DFT results

ωB97X-D3(BJ) predicts that gaseous RhH(SiCl3)Cl3 (remark: a species has a lower, rearranged form) has a μ_tot of 4.90 D.
ωB97M-V without VV10//ωB97X-D3(BJ) predicts that gaseous Ni(CO)2(NCMe) (name: (acetonitrile)dicarbonylnickel) has a μ_tot of 2.69 D.
rev-vdW-DF2 gives gaseous Ho(bipy)(hfac)3 (from the crystal with space group P21/c, 8 formula units per primitive cell, an ordered model of a disordered crystal) a total dipole moment μ_tot of 10.51 D, a ⟨Ho–O⟩ of 2.311 angstrom and a ⟨Ho–N⟩ of 2.504 angstrom.
ωB97X-D3(BJ) predicts that gaseous W(NH2)3Cl3 has a μ_tot of 7.90 D.